1. Sr2Au3Al6 (P31m, no. 157), La-for-Sr substitution (LaSr), site fraction 1/6: r²SCAN substitution energy E_sub -0.64 eV
2. ZrIrP (P-62m, no. 189): PET-MAD-S 1.6 (machine-learned potential) (remark: without LO-TO splitting) ω_max(Γ) 359 cm⁻¹
3. CrHg5O6 (C2/c, no. 15): HSE06 calculated largest eigenvalue gap in the neighborhood of the Fermi level 1.903 eV, calculated gap between the highest occupied and lowest unoccupied levels 1.903 eV
4. Ru3Pt2Ni (Cm), (010) surface, 6.8 Å film: r²SCAN (remark: doubtful) γ_surf 2.61 J/m²
5. CdCN2 (I-42d): PET-OMAD-S (machine-learned potential) formation enthalpy 0.08 eV/atom
6. LaBi2O4I (P4/mmm, no. 123), neutral interstitial Xe atom (Xe_i), relative to the pure elements, supercell of 32 atoms: rVV10 (remark: doubtful: it includes the strain energy of another functional's geometry) formation energy 6.90 eV
7. YPSe4 (P-1, no. 2), Cl-for-Se substitution (ClSe) (site 1 of 4), site fraction 1/16: r2SCAN+D3(BJ) cell length a 6.744 Å, cell parameter along the b axis 6.902 Å, unit cell dimension c 7.000 Å, d_avg (doped site to nearest atom) 2.687 Å, change in average atomic volume -0.396 %
8. BaSrCrO4 (P2_1/m, no. 11): PBEsol largest single-site spin moment (m_max) 1.465 μ_B
9. PdNi3 (R-3m, no. 166): PBEsol lowest q = 0 optical phonon frequency ν_opt (minus sign if imaginary) 83.16 cm⁻¹
10. Sc2SnO2 (I4/mmm), (100) surface, 3.6 Å film: PBEsol work function 4.59 eV
11. (100)-oriented Zr2Rh2In surface (P4/mbm, no. 127), film thickness 3.7 Å: r2SCAN+D3(BJ)-ATM+SOC γ_surf 2.03 J/m²
12. Sr4Ag4Te3SBr4 (I4mm): BEEF-vdW (remark: doubtful: it includes the strain energy of another functional's geometry) ΔE_mix vs. P4/nmm SrAgTeBr and P4/nmm SrAgSBr 7.114 meV per atom
13. HfNbInC (P-3m1, no. 164), neutral Nb self-interstitial (Nb_i), relative to the pure elements, supercell of 32 atoms: HSE06 (remark: doubtful: it includes the strain energy of another functional's geometry) formation energy 5.41 eV
14. (100)-oriented Fe5Ga surface (C2/m, no. 12), film thickness 6.9 Å: r²SCAN magnetic moment 2.30 μ_B/atom
15. Ti2CSb (R-3m, no. 166): PBEsol lowest q = 0 optical phonon frequency ν_opt (minus sign if imaginary) 97.24 cm⁻¹
16. CaLaAgTe3 (P2_1/m, no. 11): PBEsol G_VRH 21.73 GPa, VRH Young's modulus 55.17 GPa, Hill-averaged Poisson ratio 0.269, longitudinal wave velocity of the polycrystalline aggregate 3.350 km s⁻¹, polycrystalline shear wave velocity 1.882 km s⁻¹, Debye temperature (elastic) 200.2 K